First-principles data

## clean Pt(111), reaction pyridine → C5H4N* + H* (by C-H scission), in-plane cell area 1.07 nm², pressure of the gas 10 Pa
transition-state theory on r2SCAN+rVV10 results
remark: this method missed its lab check on sticking probabilities; its electronic state is in doubt
Arrhenius activation energy of the surface reaction starting from the adsorbed state at 250 °C: 0.97 eV
log10 of the first-order pre-exponential factor for reaction of the adsorbed species in s⁻¹ at 250 °C: 14.4
log10 of the rate constant from the adsorbed state in s⁻¹ at 250 °C: 5.0
log10(k_rev/s⁻¹) at 250 °C: 3.7
log10 of the reactive sticking probability at 250 °C: 0.0

## Si, substitutional O, charge -1, C2v symmetry, atom: the defect's O, with 2 Si as neighbours
DFT-r2SCAN results
largest wavenumber from the one-atom partial Hessian (rest of the lattice frozen): 795 cm⁻¹
second-highest vibrational wavenumber from the single-atom partial Hessian (all other atoms frozen): 290 cm⁻¹
single-atom vibrational frequency in the softest direction with all other atoms frozen: 200 cm⁻¹